Calculated properties

[r2SCAN meta-GGA] Co6IrTi (No. 123), substitutional Ag on the Ir site (Ag_{Ir}), 1 in 4 (remark: doubtful): density of states within about 0.4 eV of the Fermi level = 0.803 states/eV per atom, spin polarisation near the Fermi level = -59.07 %, net spin moment of the cell = 38.28 μB, largest spin moment on one atom = 1.895 μB
[HSEsol] NiCo5B2 (No. 31), substitutional C on the B site (C_{B}) (site 2 of 2), 1 in 8: density of states within about 0.4 eV of the Fermi level = 0.230 states/eV per atom, spin polarisation near the Fermi level = -14.28 %, net spin moment of the cell = 33.62 μB, largest spin moment on one atom = 1.845 μB
[GGA-PBEsol] Zn3PtSr2Ge4 (No. 115): density of states within about 0.4 eV of the Fermi level = 0.345 states/eV per atom
[vdW-DF3-opt1] Zn2Sn2PBiSb2 (No. 5): density of states within about 0.4 eV of the Fermi level = 0.080 states/eV per atom